First-principles data

wurtzite aluminum nitride, C interstitial (C$_\text{i}$), charge +1, spin 1/2, about Cs symmetry, nucleus: N with 1 C at 1.24 Å and 2 Al at 1.91 Å, with the most spin | DD-PBE0 on HSE06 geometries | isotropic hyperfine parameter A$_{iso}$ of ¹⁴N 12.9 MHz | axial part b of the ¹⁴N hyperfine interaction (A∥ = a$_{iso}$ + 2b) 25.0 MHz | ¹⁴N nuclear quadrupole coupling constant 2.34 MHz | N↑ − N↓ in the atom's Voronoi cell 0.465 electrons
β-silicon nitride, Ga on the Si site (Ga$_\text{Si}$), charge 0, spin 1/2, about Cs symmetry, nucleus: N with 3 Si at 1.74 to 1.76 Å, 2.82 Å from the atom with the most spin, mean of 2 alike | DD-PBE0 on HSE06 geometries | isotropic hyperfine parameter A$_{iso}$ of ¹⁴N 6.91 MHz | axial part b of the ¹⁴N hyperfine interaction (A∥ = a$_{iso}$ + 2b) 5.71 MHz | ¹⁴N nuclear quadrupole coupling constant -1.36 MHz | N↑ − N↓ in the atom's Voronoi cell 0.100 electrons
sinoite (disilicon dinitride oxide), Si vacancy (V$_\text{Si}$), charge -1, spin 1/2, about C1 symmetry, nucleus: N with 2 Si at 1.71 Å, with the most spin | PBEsol on HSE06 geometries (remark: this charge is never the stable one) | isotropic hyperfine parameter A$_{iso}$ of ¹⁴N 20.9 MHz | axial part b of the ¹⁴N hyperfine interaction (A∥ = a$_{iso}$ + 2b) 31.7 MHz | ¹⁴N nuclear quadrupole coupling constant 4.15 MHz | N↑ − N↓ in the atom's Voronoi cell 0.697 electrons
monoclinic HfO2 (P21/c), interstitial N next to interstitial N, charge -1, spin 1/2, about Ci symmetry, nucleus: N with 1 N at 1.16 Å and 3 Hf at 2.12 to 2.82 Å, part of the defect and with the most spin, mean of 2 alike | PBEsol on HSE06 geometries | isotropic hyperfine parameter A$_{iso}$ of ¹⁴N 2.68 MHz | axial part b of the ¹⁴N hyperfine interaction (A∥ = a$_{iso}$ + 2b) 17.3 MHz | ¹⁴N nuclear quadrupole coupling constant 3.20 MHz | N↑ − N↓ in the atom's Voronoi cell 0.327 electrons
h-boron nitride, B vacancy (V$_\text{B}$), at the measured lattice, charge -2, spin 1/2, about Cs symmetry, nucleus: N with 3 B at 1.43 to 1.61 Å, part of the defect, 2.97 Å from the atom with the most spin | DFT-HSE06 | isotropic hyperfine parameter A$_{iso}$ of ¹⁴N -0.94 MHz | axial part b of the ¹⁴N hyperfine interaction (A∥ = a$_{iso}$ + 2b) -0.12 MHz | ¹⁴N nuclear quadrupole coupling constant -2.99 MHz | asymmetry parameter η 0.37 | N↑ − N↓ in the atom's Voronoi cell -0.001 electrons
wurtzite gallium nitride (P6$_{3}$mc), antisite Ga on the N sublattice (Ga$_\text{N}$), charge +2, spin 1, about C3v symmetry, nucleus: N with 4 Ga at 1.92 to 1.95 Å, 6.41 Å from the atom with the most spin, mean of 6 alike | PBEsol on HSE06 geometries | isotropic hyperfine parameter A$_{iso}$ of ¹⁴N 0.99 MHz | axial part b of the ¹⁴N hyperfine interaction (A∥ = a$_{iso}$ + 2b) 0.28 MHz | N↑ − N↓ in the atom's Voronoi cell 0.011 electrons